Relaxed structures from a DFT study of O on Si's site at the 90° Shockley partial in Si (Fd-3m)

They can include metastable forms and reference structures, such as a clean host or a free molecule. Learned potentials proposed many of the starting structures, and made any amorphous part.

The defect in the dipole's cell (OSi575), relaxed in r2SCAN:
576
Lattice="18.8602 -18.9094 0.0129 21.0645 18.9094 -0.0214 0 0 15.3992" pbc="T T T"
Si 19.633 -16.149 0.011
Si 21.822 -15.346 0.016
Si 15.055 -13.009 0.012
Si 21.735 -12.989 0.013
Si 17.28 -12.208 0.014
Si 23.92 -12.158 0.012
Si 10.546 -9.871 0.019
Si 17.26 -9.841 0.012
Si 23.901 -9.816 0.01
Si 19.488 -9.052 0.011
Si 19.528 -6.691 0.012
Si 26.134 -6.696 0.007
Si 8.26 -5.886 0.01
Si 15.073 -5.898 0.006
Si 21.759 -5.896 0.01
Si 28.345 -5.942 0.03
Si 15.176 -3.53 0.006
Si 21.875 -3.538 0.012
Si 3.676 -2.759 0.014
Si 17.452 -2.755 0.008
Si 24.115 -2.742 0.008
Si 17.756 -0.406 0.017
Si 1.069 0.396 0.011
Si 20 0.398 0.004
Si 20.266 2.749 0.014
Si 26.997 2.715 0.021
Si 33.975 2.689 0.003
Si 7.337 2.793 0.001
Si 13.745 2.894 0.017
Si 22.515 3.543 0.019
Si 36.194 3.534 -0.006
Si 15.955 3.605 0.008
Si 29.351 5.828 0.039
Si 16.015 5.941 0.004
Si 22.619 5.902 0.012
Si 31.598 6.635 0.005
Si 18.226 6.711 0.004
Si 24.864 6.677 0.019
Si 24.893 9.044 0.007
Si 18.247 9.058 -0.003
Si 20.456 9.849 -0.003
Si 27.13 9.822 0.015
Si 13.834 9.867 -0.009
Si 13.797 12.216 -0.01
Si 20.419 12.205 -0.015
Si 27.104 12.199 0
Si 22.629 12.994 -0.01
Si 22.532 15.353 -0.02
Si 28.41 -3.604 0.06
Si 30.604 -2.842 0.129
Si 3.338 -0.4 0.073
Si 7.626 0.428 0.07
Si 29.302 3.434 0.075
Si 13.354 0.612 0.266
Si 31.058 -0.606 0.746
Si 11.138 0.615 1.257
Si 33.297 -0.596 1.652
Si 11.723 -3.425 1.807
Si 37.646 0.393 1.847
Si 10.578 2.868 1.76
Si 16.303 -16.151 1.925
Si 18.508 -15.35 1.934
Si 18.414 -12.992 1.935
Si 25.021 -12.958 1.923
Si 13.889 -12.259 1.938
Si 20.623 -12.2 1.935
Si 13.892 -9.865 1.93
Si 20.596 -9.843 1.934
Si 27.187 -9.819 1.907
Si 16.133 -9.064 1.939
Si 29.406 -9.101 1.925
Si 9.43 -9.044 1.946
Si 22.804 -9.042 1.936
Si 29.406 -6.784 1.934
Si 16.172 -6.686 1.942
Si 22.837 -6.691 1.936
Si 9.436 -6.639 1.932
Si 18.421 -5.906 1.938
Si 25.051 -5.908 1.931
Si 11.689 -5.826 1.871
Si 25.144 -3.557 1.94
Si 4.834 -3.539 1.944
Si 18.531 -3.542 1.943
Si 33.747 -2.884 1.905
Si 14.063 -2.701 1.91
Si 20.786 -2.749 1.936
Si 21.052 -0.396 1.936
Si 23.318 0.399 1.908
Si 23.613 2.748 1.945
Si 4.069 2.761 1.93
Si 16.97 2.756 1.939
Si 32.715 3.379 1.932
Si 19.197 3.546 1.941
Si 6.222 3.608 1.904
Si 12.712 3.731 1.921
Si 32.712 5.795 1.925
Si 19.299 5.901 1.931
Si 25.981 5.88 1.946
Si 12.733 6.039 1.927
Si 21.524 6.696 1.936
Si 8.339 6.768 1.862
Si 14.946 6.75 1.92
Si 28.264 9.03 1.946
Si 14.946 9.083 1.912
Si 21.556 9.056 1.926
Si 23.782 9.845 1.93
Si 17.149 9.851 1.917
Si 17.11 12.194 1.902
Si 23.755 12.21 1.92
Si 19.301 12.993 1.904
Si 25.981 13.002 1.927
Si 19.199 15.345 1.885
Si 21.385 16.145 1.896
Si 21.038 18.501 1.886
Si 31.597 -6.016 1.991
Si 31.587 -3.697 2.044
Si 27.356 -2.783 1.968
Si 7.057 -2.708 1.955
Si 14.538 -0.372 2.013
Si 27.571 -0.421 1.961
Si 4.47 0.413 1.993
Si 16.759 0.401 1.966
Si 25.897 3.508 1.959
Si 28.244 6.634 1.976
Si 6.785 -0.341 2.104
Si 30.365 2.644 2.052
Si 29.754 0.351 2.38
Si 11.239 -0.341 3.468
Si 34.274 0.344 3.634
Si 9.465 3.682 3.695
Si 26.087 -9.072 3.84
Si 12.777 -9.033 3.848
Si 12.796 -6.632 3.826
Si 34.824 -3.611 3.848
Si 10.663 -2.65 3.756
Si 36.571 -0.416 3.754
Si 1.071 0.401 3.817
Si 33.983 2.704 3.822
Si 13.686 2.785 3.829
Si 36.205 3.532 3.828
Si 15.991 5.911 3.848
Si 9.447 6.006 3.764
Si 18.236 9.038 3.84
Si 20.444 9.839 3.847
Si 20.409 12.196 3.832
Si 16.023 12.954 3.841
Si 22.617 12.986 3.838
Si 22.514 15.344 3.823
Si 18.112 16.147 3.815
Si 19.634 -16.148 3.859
Si 21.822 -15.345 3.865
Si 15.061 -13.011 3.856
Si 21.727 -12.994 3.861
Si 17.285 -12.214 3.86
Si 23.921 -12.196 3.857
Si 10.547 -9.873 3.867
Si 23.888 -9.853 3.857
Si 17.262 -9.849 3.859
Si 19.488 -9.06 3.859
Si 19.524 -6.7 3.86
Si 26.093 -6.745 3.852
Si 28.307 -6.045 3.85
Si 15.059 -5.87 3.865
Si 21.748 -5.904 3.861
Si 8.323 -5.806 3.867
Si 28.328 -3.739 3.864
Si 15.135 -3.492 3.872
Si 21.854 -3.549 3.862
Si 8.31 -3.389 3.855
Si 3.65 -2.767 3.854
Si 24.079 -2.758 3.862
Si 17.431 -2.741 3.871
Si 3.313 -0.407 3.855
Si 17.732 -0.391 3.932
Si 24.293 -0.403 3.869
Si 13.439 0.426 3.907
Si 20.004 0.399 3.895
Si 26.506 0.372 3.858
Si 26.982 2.702 3.909
Si 20.272 2.751 3.869
Si 7.29 2.892 3.856
Si 22.521 3.544 3.87
Si 15.903 3.557 3.857
Si 29.352 5.825 3.929
Si 22.627 5.907 3.862
Si 31.606 6.633 3.86
Si 18.209 6.687 3.852
Si 24.873 6.689 3.867
Si 11.641 6.768 3.851
Si 11.64 9.086 3.854
Si 24.908 9.063 3.857
Si 13.861 9.802 3.857
Si 27.153 9.85 3.869
Si 13.853 12.119 3.87
Si 27.147 12.246 3.853
Si 30.464 -2.879 3.971
Si 29.316 3.432 3.999
Si 7.696 0.601 4.123
Si 29.889 -0.644 4.53
Si 9.902 0.605 5.125
Si 27.706 -0.622 5.587
Si 10.441 2.85 5.629
Si 11.715 -3.435 5.742
Si 33.71 -2.8 5.746
Si 33.446 -0.434 5.652
Si 37.696 0.398 5.68
Si 8.352 6.744 5.715
Si 19.224 15.344 5.741
Si 21.096 18.51 5.729
Si 16.294 -16.154 5.778
Si 18.501 -15.357 5.787
Si 18.409 -12.998 5.789
Si 25.017 -12.946 5.796
Si 13.94 -12.208 5.784
Si 20.618 -12.208 5.789
Si 20.586 -9.853 5.788
Si 13.916 -9.832 5.772
Si 27.192 -9.832 5.759
Si 9.43 -9.054 5.796
Si 22.794 -9.061 5.782
Si 29.399 -9.072 5.789
Si 16.152 -9.048 5.783
Si 29.399 -6.752 5.792
Si 9.435 -6.65 5.789
Si 16.185 -6.681 5.781
Si 22.818 -6.715 5.786
Si 31.612 -6.033 5.797
Si 18.43 -5.904 5.785
Si 25.028 -5.946 5.779
Si 11.684 -5.834 5.766
Si 31.597 -3.72 5.808
Si 4.812 -3.55 5.776
Si 25.091 -3.612 5.788
Si 18.538 -3.545 5.786
Si 27.3 -2.906 5.774
Si 7.023 -2.709 5.769
Si 14.027 -2.695 5.823
Si 20.788 -2.748 5.79
Si 21.076 -0.399 5.817
Si 4.296 0.404 5.815
Si 23.315 0.404 5.819
Si 4.068 2.77 5.779
Si 16.956 2.754 5.789
Si 23.606 2.753 5.804
Si 19.191 3.539 5.791
Si 25.881 3.525 5.814
Si 32.859 3.507 5.787
Si 6.227 3.627 5.8
Si 12.656 3.583 5.757
Si 12.701 5.929 5.764
Si 19.294 5.899 5.782
Si 25.975 5.889 5.801
Si 32.784 5.879 5.778
Si 28.238 6.634 5.843
Si 14.917 6.688 5.778
Si 21.522 6.689 5.786
Si 14.942 9.025 5.782
Si 28.263 9.03 5.805
Si 21.552 9.051 5.775
Si 17.147 9.813 5.767
Si 23.777 9.836 5.78
Si 17.127 12.154 5.751
Si 23.745 12.202 5.767
Si 19.309 12.987 5.757
Si 25.968 12.994 5.771
Si 21.407 16.148 5.752
Si 6.512 -0.374 5.88
Si 16.609 0.409 5.861
Si 30.637 2.68 5.894
Si 14.28 -0.334 5.954
Si 31.274 0.384 6.056
Si 9.808 -0.374 7.311
Si 34.829 -3.639 7.639
Si 10.408 -2.682 7.597
Si 36.726 -0.412 7.637
Si 26.809 0.326 7.614
Si 34.523 0.371 7.558
Si 9.46 3.676 7.589
Si 9.438 6 7.643
Si 19.63 -16.15 7.716
Si 21.82 -15.349 7.718
Si 15.069 -12.999 7.714
Si 21.732 -12.991 7.715
Si 17.29 -12.203 7.717
Si 23.918 -12.162 7.714
Si 10.549 -9.877 7.721
Si 17.263 -9.837 7.714
Si 23.898 -9.82 7.71
Si 12.785 -9.059 7.7
Si 19.49 -9.051 7.714
Si 26.106 -9.04 7.686
Si 12.817 -6.671 7.678
Si 19.525 -6.69 7.715
Si 26.13 -6.701 7.7
Si 8.258 -5.885 7.711
Si 15.075 -5.897 7.709
Si 21.753 -5.899 7.714
Si 28.344 -5.939 7.714
Si 28.397 -3.599 7.721
Si 8.183 -3.511 7.697
Si 15.179 -3.53 7.711
Si 21.859 -3.54 7.717
Si 3.675 -2.756 7.718
Si 17.457 -2.753 7.716
Si 24.093 -2.751 7.71
Si 17.767 -0.404 7.734
Si 24.485 -0.412 7.682
Si 1.058 0.395 7.728
Si 20.019 0.395 7.737
Si 20.268 2.748 7.721
Si 27.038 2.681 7.699
Si 34.014 2.7 7.711
Si 7.333 2.791 7.701
Si 13.743 2.894 7.719
Si 22.518 3.539 7.73
Si 36.22 3.546 7.7
Si 15.952 3.607 7.712
Si 16.014 5.942 7.71
Si 22.619 5.9 7.717
Si 31.609 6.626 7.708
Si 11.642 6.744 7.684
Si 18.225 6.712 7.706
Si 24.864 6.674 7.725
Si 24.892 9.043 7.711
Si 11.642 9.068 7.69
Si 18.246 9.058 7.701
Si 13.854 9.812 7.705
Si 27.128 9.825 7.72
Si 20.454 9.851 7.699
Si 13.841 12.138 7.713
Si 20.419 12.207 7.689
Si 27.101 12.202 7.701
Si 16.029 12.936 7.665
Si 22.627 12.998 7.693
Si 22.531 15.357 7.686
Si 18.117 16.134 7.66
Si 30.628 -2.91 7.752
Si 3.331 -0.398 7.781
Si 7.619 0.427 7.769
Si 29.366 3.336 7.813
Si 29.377 5.767 7.757
Si 13.352 0.611 7.966
Si 31.199 -0.668 8.141
Si 11.135 0.615 8.955
Si 33.335 -0.62 9.296
Si 11.722 -3.426 9.507
Si 10.576 2.867 9.46
Si 16.308 -16.152 9.642
Si 18.511 -15.349 9.643
Si 18.416 -12.991 9.641
Si 25.022 -12.955 9.625
Si 13.89 -12.268 9.639
Si 20.624 -12.198 9.639
Si 13.892 -9.871 9.632
Si 20.598 -9.842 9.636
Si 27.188 -9.813 9.609
Si 16.133 -9.065 9.641
Si 29.402 -9.084 9.628
Si 9.431 -9.047 9.645
Si 22.807 -9.04 9.637
Si 29.403 -6.761 9.632
Si 16.174 -6.687 9.645
Si 22.84 -6.691 9.637
Si 9.436 -6.641 9.631
Si 18.425 -5.904 9.644
Si 25.055 -5.909 9.627
Si 11.688 -5.827 9.571
Si 25.137 -3.563 9.632
Si 4.831 -3.535 9.646
Si 33.778 -2.9 9.575
Si 27.345 -2.799 9.641
Si 14.062 -2.702 9.612
Si 23.426 0.382 9.647
Si 37.658 0.393 9.618
Si 23.64 2.738 9.643
Si 4.069 2.763 9.633
Si 16.969 2.757 9.642
Si 32.726 3.351 9.639
Si 19.196 3.547 9.643
Si 25.929 3.479 9.645
Si 6.222 3.61 9.606
Si 12.71 3.731 9.623
Si 32.715 5.776 9.625
Si 19.297 5.903 9.633
Si 25.994 5.858 9.639
Si 12.733 6.038 9.63
Si 14.947 6.744 9.634
Si 21.522 6.698 9.637
Si 8.34 6.773 9.565
Si 28.269 9.02 9.64
Si 14.95 9.073 9.639
Si 21.554 9.058 9.628
Si 23.78 9.846 9.63
Si 17.15 9.85 9.624
Si 17.113 12.193 9.615
Si 23.753 12.211 9.622
Si 19.304 12.992 9.614
Si 25.978 13.007 9.627
Si 19.203 15.342 9.599
Si 21.388 16.146 9.609
Si 21.047 18.502 9.628
Si 31.609 -6.046 9.671
Si 31.626 -3.735 9.674
Si 18.54 -3.539 9.652
Si 7.055 -2.706 9.656
Si 20.799 -2.746 9.651
Si 27.672 -0.468 9.651
Si 14.535 -0.373 9.714
Si 21.118 -0.399 9.659
Si 4.468 0.414 9.699
Si 16.754 0.402 9.67
Si 28.255 6.617 9.667
Si 6.784 -0.34 9.806
Si 30.43 2.451 9.809
Si 29.953 0.014 9.919
O 30.455 -1.017 11.167
Si 11.236 -0.342 11.165
Si 34.119 0.296 11.385
Si 9.466 3.685 11.395
Si 12.775 -9.037 11.547
Si 26.109 -9.032 11.541
Si 12.795 -6.635 11.526
Si 30.521 -2.681 11.456
Si 10.661 -2.65 11.455
Si 36.483 -0.427 11.487
Si 1.083 0.405 11.541
Si 33.961 2.673 11.537
Si 13.685 2.784 11.529
Si 36.188 3.515 11.537
Si 9.448 6.01 11.464
Si 18.235 9.041 11.546
Si 24.911 9.057 11.549
Si 20.409 12.196 11.54
Si 27.147 12.247 11.546
Si 16.01 12.963 11.546
Si 22.617 12.986 11.543
Si 22.513 15.342 11.533
Si 18.094 16.148 11.522
Si 19.641 -16.143 11.566
Si 21.829 -15.336 11.569
Si 15.05 -13.026 11.561
Si 21.737 -12.982 11.563
Si 17.277 -12.22 11.563
Si 23.931 -12.177 11.559
Si 10.548 -9.878 11.564
Si 17.262 -9.852 11.561
Si 23.907 -9.828 11.558
Si 19.49 -9.057 11.561
Si 19.536 -6.695 11.562
Si 26.132 -6.692 11.552
Si 28.348 -5.951 11.553
Si 15.057 -5.872 11.566
Si 21.766 -5.893 11.564
Si 8.323 -5.807 11.564
Si 28.396 -3.615 11.55
Si 34.803 -3.605 11.553
Si 15.135 -3.494 11.573
Si 21.89 -3.537 11.572
Si 8.31 -3.39 11.553
Si 3.65 -2.766 11.56
Si 17.431 -2.742 11.572
Si 24.131 -2.742 11.576
Si 3.32 -0.406 11.568
Si 17.738 -0.393 11.628
Si 24.482 -0.403 11.613
Si 13.434 0.426 11.605
Si 20.014 0.397 11.587
Si 20.279 2.749 11.564
Si 27.017 2.701 11.605
Si 7.292 2.894 11.556
Si 22.531 3.539 11.561
Si 15.902 3.556 11.56
Si 29.367 5.802 11.608
Si 15.991 5.909 11.558
Si 22.631 5.903 11.556
Si 31.606 6.625 11.553
Si 18.207 6.69 11.555
Si 24.878 6.681 11.556
Si 11.64 6.776 11.551
Si 11.637 9.096 11.555
Si 13.85 9.829 11.571
Si 20.443 9.84 11.55
Si 27.152 9.852 11.557
Si 13.829 12.156 11.591
Si 26.789 0.347 11.656
Si 29.331 3.398 11.674
Si 7.7 0.603 11.822
Si 9.905 0.607 12.824
Si 10.443 2.852 13.328
Si 11.713 -3.436 13.44
Si 33.682 -2.772 13.449
Si 33.057 -0.475 13.352
Si 37.653 0.39 13.382
Si 8.356 6.756 13.413
Si 19.204 15.346 13.447
Si 21.072 18.508 13.433
Si 16.287 -16.159 13.481
Si 18.498 -15.356 13.488
Si 18.41 -12.995 13.489
Si 25.022 -12.94 13.496
Si 13.909 -12.238 13.483
Si 20.622 -12.198 13.488
Si 13.902 -9.853 13.471
Si 20.601 -9.838 13.487
Si 27.197 -9.819 13.458
Si 9.429 -9.054 13.49
Si 16.141 -9.06 13.482
Si 29.4 -9.05 13.485
Si 22.814 -9.033 13.482
Si 9.435 -6.65 13.486
Si 16.181 -6.689 13.479
Si 22.859 -6.677 13.486
Si 29.393 -6.725 13.491
Si 18.429 -5.908 13.483
Si 25.081 -5.883 13.483
Si 31.557 -5.893 13.472
Si 11.682 -5.835 13.464
Si 4.816 -3.553 13.475
Si 18.544 -3.548 13.483
Si 25.205 -3.529 13.496
Si 31.515 -3.525 13.46
Si 27.451 -2.766 13.507
Si 7.026 -2.71 13.469
Si 14.023 -2.696 13.52
Si 20.798 -2.749 13.487
Si 28.062 -0.472 13.535
Si 21.095 -0.4 13.497
Si 4.312 0.408 13.516
Si 23.344 0.4 13.49
Si 4.076 2.774 13.48
Si 16.957 2.75 13.486
Si 23.611 2.752 13.495
Si 32.789 3.442 13.486
Si 19.193 3.54 13.483
Si 25.883 3.525 13.503
Si 6.233 3.633 13.5
Si 12.657 3.584 13.455
Si 32.744 5.834 13.477
Si 12.701 5.93 13.461
Si 19.296 5.899 13.479
Si 25.974 5.89 13.492
Si 28.235 6.646 13.51
Si 14.912 6.7 13.481
Si 21.524 6.688 13.48
Si 14.932 9.042 13.488
Si 21.555 9.049 13.473
Si 28.261 9.036 13.487
Si 17.14 9.821 13.47
Si 23.781 9.833 13.475
Si 17.113 12.164 13.457
Si 23.749 12.198 13.464
Si 19.3 12.989 13.46
Si 25.972 12.991 13.468
Si 21.393 16.147 13.455
Si 6.522 -0.374 13.581
Si 14.274 -0.334 13.649
Si 16.6 0.407 13.55
Si 30.532 2.607 13.602
Si 30.658 0.228 13.946
Si 9.813 -0.373 15.011
Si 34.333 0.342 15.191
Si 10.41 -2.682 15.297
Si 36.6 -0.416 15.294
Si 26.747 0.362 15.341
Si 9.463 3.678 15.287
Si 9.441 6.003 15.34
Si 12.782 -9.058 15.398
Si 26.107 -9.035 15.386
Si 12.816 -6.67 15.375
Si 34.784 -3.623 15.352
Si 8.185 -3.512 15.396
Si 24.444 -0.4 15.387
Si 11.645 6.747 15.378
Si 11.641 9.072 15.381
Si 16.006 12.953 15.364
Si 18.079 16.142 15.357
